First-principles data

| Crystal | Symmetry | Method | Result |
|---|---|---|---|
| intermetallic CaLa3Fe | Pm-3m | r2SCAN meta-GGA | distance between the nearest lanthanum and iron atoms 2.79 Å; distance between the nearest calcium and lanthanum atoms 3.95 Å |
| hafnium rhodium arsenide (Hf3Rh4As4) | Pm | r2SCAN meta-GGA | DOS at EF 0.68 per eV per atom |